Calculated properties

Formula & Symmetry & Functional & Result \\
\hline
I-42d CdGeAs2(110) on P63/mmc InSe(0001) & - & r2SCAN+rVV10 & work of separation 0.205 J/m^2; shortest interfacial contact distance 3.36 Å; interfacial dipole 0.0193 eV \\
Pd(111) deposited on TiIr$_{3}$(111) & - & r2SCAN+rVV10 & work of separation 4.84 J/m^2; shortest interfacial contact distance 2.71 Å; ΔΦ (Pd relative to TiIr$_{3}$) 0.257 eV \\
Sc3InO & P63/mmc & r2SCAN+rVV10 & adhesion energy per unit area on Mg(0001) calculated with r2SCAN+rVV10 1.91 J/m^2; r2SCAN+rVV10 wetting ratio with Mg(0001) 1.35 \\
Si$_{3}$Ge(112) [diamond structure (110)] deposited on ZnSnF$_{6}$(01$\bar{1}$2) & - & r2SCAN+rVV10 & work of separation 0.842 J/m^2; shortest interfacial contact distance 1.75 Å; interfacial dipole -1.39 eV \\